Compound; Space group; System; Method; Nearest-neighbor distance averaged over all atoms [Å]; Extent of the slab's atomic coordinates along the surface normal [Å]; Shortest interatomic contact [Å]
Co3Si2; P-3m1; (10-11) surface, 8.0 Å film; PBEsol; 2.241; 6.573; 2.206